{"formula": "crystalline silicon (Fd-3m) with 9.2×10²⁰ cm⁻³ of germanium impurities occupying 1.85% of the lattice sites", "case": "periodic charge-neutral doping, pristine r2SCAN lattice constants", "xc": "DFT (r2SCAN)", "mean linear lattice strain if the cell were freed [%]": 0.070, "linear lattice strain per dopant density [Å³]": 0.76}
{"formula": "4H-SiC (P63mc) doped with 7.6×10²⁰ cm⁻³ Al (1.56% of the C sublattice)", "case": "periodic array of neutral dopants, site beside 4 Si (hexagonal), at the undoped r2SCAN lattice, site symmetry 3m", "xc": "DFT (r2SCAN)", "remark": "not checked against measurements; another form is close in energy, and other methods may prefer it", "mean linear lattice strain if the cell were freed [%]": 0.474, "lattice strain along c if the cell were freed [%]": 0.587, "lattice strain perpendicular to c if the cell were freed [%]": 0.418, "linear lattice strain per dopant density [Å³]": 6.27, "calculated change in the band gap from the dopants' lattice strain alone [eV]": -0.008}
{"formula": "InP (F-43m) with Ge on 1.56% of the In sites (3.1×10²⁰ cm⁻³)", "case": "periodic array of neutral dopants, at the undoped r2SCAN+rVV10 lattice", "xc": "DFT (r2SCAN)", "remark": "not checked against measurements", "mean linear lattice strain if the cell were freed [%]": -0.029, "linear lattice strain per dopant density [Å³]": -0.96, "calculated change in the band gap from the dopants' lattice strain alone [eV]": 0.005}
{"formula": "InP (F-43m) with O replacing 3.12% of the P atoms (6.1×10²⁰ cm⁻³)", "case": "periodically arranged neutral dopants, cell fixed to the undoped r2SCAN+rVV10 one", "xc": "DFT (r2SCAN)", "remark": "not checked against measurements", "mean linear lattice strain if the cell were freed [%]": -0.366, "linear lattice strain per dopant density [Å³]": -5.98, "calculated change in the band gap from the dopants' lattice strain alone [eV]": 0.064}
{"formula": "P6₃mc phase of GaN with 2.08% of its gallium atoms replaced by cadmium (9.2×10²⁰ cm⁻³)", "case": "periodic charge-neutral doping, pristine r2SCAN lattice constants", "xc": "DFT (r2SCAN)", "remark": "not checked against measurements", "mean linear lattice strain if the cell were freed [%]": 0.244, "lattice strain along c if the cell were freed [%]": 0.294, "lattice strain perpendicular to c if the cell were freed [%]": 0.220, "linear lattice strain per dopant density [Å³]": 2.67, "calculated change in the band gap from the dopants' lattice strain alone [eV]": -0.052}
{"formula": "GaAs (F-43m) with Mg replacing 3.7% of the Ga atoms (8.1×10²⁰ cm⁻³)", "case": "periodic charge-neutral doping, pristine r2SCAN lattice constants", "xc": "DFT (r2SCAN)", "mean linear lattice strain if the cell were freed [%]": 0.183, "linear lattice strain per dopant density [Å³]": 2.25}
{"formula": "ZnO (P63mc) with In on 2.08% of the Zn sites (8.8×10²⁰ cm⁻³)", "case": "periodic array of neutral dopants, at the undoped r2SCAN lattice", "xc": "DFT (r2SCAN)", "remark": "not checked against measurements", "mean linear lattice strain if the cell were freed [%]": 0.289, "lattice strain along c if the cell were freed [%]": 0.334, "lattice strain perpendicular to c if the cell were freed [%]": 0.267, "linear lattice strain per dopant density [Å³]": 3.28, "calculated change in the band gap from the dopants' lattice strain alone [eV]": -0.014}
{"formula": "InGaZnO4 (R3m) with Sb on 6.25% of the Ga sites (7.7×10²⁰ cm⁻³)", "case": "crystal with Ga and Zn in separate layers, periodic array of neutral dopants, at the undoped r2SCAN lattice", "xc": "DFT (r2SCAN)", "remark": "not checked against measurements", "mean linear lattice strain if the cell were freed [%]": 0.357, "lattice strain along c if the cell were freed [%]": 0.304, "lattice strain perpendicular to c if the cell were freed [%]": 0.384, "linear lattice strain per dopant density [Å³]": 4.66, "calculated change in the band gap from the dopants' lattice strain alone [eV]": -0.040}